Computed values

r2SCAN run on interstitial C at the coincidence interface of C54 TiSi2(001) with Si-terminated 3C-SiC(111), solute coverage of one atom per 0.59 nm², surface unit cells matched 3:7, relative rotation 10.7°, 1.6% and 1% strain on SiC, a < b < c setting (remark: not checked against measurements; an idealized interface, with no sites tried inside the SiC; on the faces it's nearly two separate defects) finished: free-surface segregation energy from an interstitial site in bulk TiSi2 (negative if bound) (solute on the TiSi2 fracture surface) = -2.22 eV